Calculated properties

crystal, case, method, remark, result
a 5-atom Au cluster on Ag(111), "lowest form found, unreacted with the surface", RPBE, "the same calculation in r2SCAN+rVV10 missed its lab check; a larger cell may hold a lower, longer shape", "cluster binding energy per atom vs. separated adatoms on the surface (positive = bound) 0.09 eV; single-atom removal energy, referenced to an isolated adatom on the surface 0.21 eV; E_form per atom (vs. bulk metal) 0.24 eV; energy released per atom on forming the adsorbed cluster from free gas-phase atoms (positive if exothermic) 2.22 eV; dissociation energy into adsorbed 3-atom and 2-atom clusters 0.21 eV"
Ta_4 cluster on TiN(111) with O at 100% of the next-layer N sites, "most favorable adsorption geometry found, cluster unreacted with the surface", r2SCAN+rVV10, "this method missed its lab check; a much lower form may have been missed; a larger cell may hold a lower, longer shape; rests on an intact structure that is metastable against reacting with the surface; an idealized termination", "cluster binding energy per atom vs. separated adatoms on the surface (positive = bound) -0.08 eV; single-atom removal energy, referenced to an isolated adatom on the surface 0.54 eV; E_form per atom (vs. bulk metal) 2.56 eV; energy released per atom on forming the adsorbed cluster from free gas-phase atoms (positive if exothermic) 5.75 eV; dissociation energy into adsorbed 2-atom and 2-atom clusters 2.97 eV"
"Ag_n (n = 3) on O-precovered Ru(0001) (¼ ML O in hcp hollows, 2×2 periodicity)", "most favorable adsorption geometry found, cluster unreacted with the surface", r2SCAN+rVV10, this method missed its lab check; the slab's magnetism may be an artefact, "cluster binding energy per atom vs. separated adatoms on the surface (positive = bound) 0.20 eV; single-atom removal energy, referenced to an isolated adatom on the surface 0.43 eV; E_form per atom (vs. bulk metal) 0.39 eV; energy released per atom on forming the adsorbed cluster from free gas-phase atoms (positive if exothermic) 2.78 eV"
cluster of 5 tungsten atoms on the (101) face of α-cristobalite SiO2 bearing 4.9 NH2 groups per square nanometer, "most favorable adsorption geometry found, cluster unreacted with the surface", GGA-PBEsol, "the same calculation in r2SCAN+rVV10 missed its lab check; may include a change of the surface itself; rests on an intact structure that is metastable against reacting with the surface; the surface is metastable, as it has a lower form", "cluster binding energy per atom vs. separated adatoms on the surface (positive = bound) 4.18 eV; single-atom removal energy, referenced to an isolated adatom on the surface 5.45 eV; E_form per atom (vs. bulk metal) 3.70 eV; energy released per atom on forming the adsorbed cluster from free gas-phase atoms (positive if exothermic) 5.45 eV; dissociation energy into adsorbed 3-atom and 2-atom clusters 6.13 eV"
"a 6-atom Cu cluster on Si(110), with one H on each top Si atom", "lowest form found, unreacted with the surface", GGA-PBEsol, "the same calculation in r2SCAN+rVV10 missed its lab check; a larger cell may hold a lower, longer shape; rests on an intact structure that is metastable against reacting with the surface", "cluster binding energy per atom vs. separated adatoms on the surface (positive = bound) 0.61 eV; single-atom removal energy, referenced to an isolated adatom on the surface 1.96 eV; E_form per atom (vs. bulk metal) 1.33 eV; energy released per atom on forming the adsorbed cluster from free gas-phase atoms (positive if exothermic) 2.74 eV; dissociation energy into adsorbed 4-atom and 2-atom clusters 1.67 eV"
a 3-atom Nb cluster on Cu(111), "lowest form found, unreacted with the surface", GGA-PBEsol, the same calculation in r2SCAN+rVV10 missed its lab check, "cluster binding energy per atom vs. separated adatoms on the surface (positive = bound) 1.89 eV; single-atom removal energy, referenced to an isolated adatom on the surface 2.63 eV; E_form per atom (vs. bulk metal) 1.86 eV"
aluminum cluster (n = 4) on a bare InP(110) substrate, "most favorable adsorption geometry found, cluster unreacted with the surface", HSE06+D3(BJ)//r2SCAN+rVV10, the same calculation in r2SCAN+rVV10 missed its lab check; may include a change of the surface itself; rests on an intact structure that is metastable against reacting with the surface; the flat form isn't level, cluster binding energy per atom vs. separated adatoms on the surface (positive = bound) 0.53 eV; energy released per atom on forming the adsorbed cluster from free gas-phase atoms (positive if exothermic) 3.06 eV; dissociation energy into adsorbed 2-atom and 2-atom clusters 1.46 eV
cluster of 4 Mn atoms on a 1L h-BN sheet, "most favorable adsorption geometry found, cluster unreacted with the surface", GGA-PBEsol, "the same calculation in r2SCAN+rVV10 missed its lab check; the flat form may be barely stable, or a saddle; its magnetic state differs between methods", "cluster binding energy per atom vs. separated adatoms on the surface (positive = bound) 1.38 eV; single-atom removal energy, referenced to an isolated adatom on the surface 2.40 eV; energy released per atom on forming the adsorbed cluster from free gas-phase atoms (positive if exothermic) 1.46 eV; dissociation energy into adsorbed 2-atom and 2-atom clusters 2.47 eV"
Pt_6 cluster on uncovered β-Mo2N(001), "most favorable adsorption geometry found, cluster unreacted with the surface", GGA-PBEsol, the same calculation in r2SCAN+rVV10 missed its lab check, "cluster binding energy per atom vs. separated adatoms on the surface (positive = bound) -0.05 eV; single-atom removal energy, referenced to an isolated adatom on the surface -0.26 eV; E_form per atom (vs. bulk metal) 0.04 eV"
"W_3 on H-terminated Ge(100)-(2×1), one H per dimer atom", "lowest-energy motif found, surface reactions not excluded", GGA-PBEsol, "the same calculation in r2SCAN+rVV10 missed its lab check; may include a change of the surface itself; it reacts with the surface, and a lower structure may well be missing", cluster binding energy per atom vs. separated adatoms on the surface (positive = bound) 1.42 eV; E_form per atom (vs. bulk metal) 2.10 eV; energy released per atom on forming the adsorbed cluster from free gas-phase atoms (positive if exothermic) 7.05 eV
a 2-atom In cluster on bare AlN(10-10), "lowest form found, unreacted with the surface", HSE06+D3(BJ)//r2SCAN+rVV10, the same calculation in r2SCAN+rVV10 missed its lab check; the program warned about an electronic state, "cluster binding energy per atom vs. separated adatoms on the surface (positive = bound) 0.10 eV; single-atom removal energy, referenced to an isolated adatom on the surface 0.20 eV"
a 4-atom Mg cluster on monolayer WSe2, "lowest form found, unreacted with the surface", GGA-PBEsol, the same calculation in r2SCAN+rVV10 missed its lab check, cluster binding energy per atom vs. separated adatoms on the surface (positive = bound) 0.38 eV; E_form per atom (vs. bulk metal) 1.03 eV; energy released per atom on forming the adsorbed cluster from free gas-phase atoms (positive if exothermic) 0.68 eV; dissociation energy into adsorbed 2-atom and 2-atom clusters 0.81 eV